Computed values

Formula	Case	Method	Remark	Energy of the transition state less that on the clean surface, both relative to the gas [eV]
MoF6* dissociation to MoF5* + F* on F/Mo(110) with an initial coverage of 10.7 F atoms/nm²	periodic surface cell of 1.12 square nanometres	r2SCAN+rVV10//rev-vdW-DF2	the same calculation in rev-vdW-DF2 missed its lab check on clean surfaces' barriers; the layer has a lower arrangement that the search missed; the layer rearranges into a higher form than its reference, and a lower one may exist; DFT didn't follow the whole path; the clean surface's value is doubtful	0.58
reaction chd* → cyclo[CH2CHCHCHCHCH]* + H* on Ru(0001) precovered with 1.9 (EtCp) per nm²	1.59 nm² cell, chd: 1,3-cyclohexadiene	r2SCAN+rVV10//rev-vdW-DF2	the same calculation in rev-vdW-DF2 missed its lab check on clean surfaces' barriers; the clean surface's cell may differ in width	0.67
the reaction CCHC* → CHC* + C* on Rh(111) precovered with 13.9 O per nm²	1.01 nm² cell	r2SCAN+rVV10//rev-vdW-DF2	the same calculation in rev-vdW-DF2 missed its lab check on clean surfaces' barriers; the saddle has no imaginary mode on a rigid slab; the surface itself rearranges; the layer rearranges into a higher form than its reference, and a lower one may exist; the barrier may be too low, as DFT didn't follow the whole path; the slab's lower magnetic state isn't used	4.80
dissociation of adsorbed NO into N* and O* on Ir(111) at an O precoverage of 9.7 nm⁻²	periodic surface cell of 1.03 square nanometres	rev-vdW-DF2	this method missed its lab check on clean surfaces' barriers; the barrier may be too high, as the path starts above the reactants' lowest state; the layer rearranges into a higher form than its reference, and a lower one may exist; the search may have missed a lower arrangement of the layer	1.76